When substitutional Cd on the Pd site in Pd₂Si (No. 139) (+1.5% (001) epitaxial strain, dopant fraction 1/16) is calculated with PBEsol, the cell length a is 4.062 angstrom, the lattice parameter c is 5.595 angstrom, the mean distance between the dopant and its 10 nearest neighbours is 2.736 angstrom and the atomic volume change ΔΩ/Ω_0 is 1.079 %.